Calculated properties

Calculations on the Li–vacancy complex (Li<sub>Al</sub>–v<sub>N</sub>) in aluminium nitride (net charge 0, electron spin 1/2, roughly Cs local symmetry) with DFT-HSE06 yield a N↑ − N↓ summed over all Al atoms of 0.66 electrons, a N↑ − N↓ summed over all Li atoms of 0.08 electrons and a N↑ − N↓ summed over all N atoms of 0.26 electrons.
Calculations on Os incorporated on the Al sublattice in sapphire (aluminum(III) oxide) (charge state +3, total spin 1, approximate point group C1) with r²SCAN on HSE06 geometries yield a N↑ − N↓ summed over all Al atoms of 0.05 electrons, a N↑ − N↓ summed over all O atoms of 0.69 electrons and a N↑ − N↓ summed over all Os atoms of 1.26 electrons.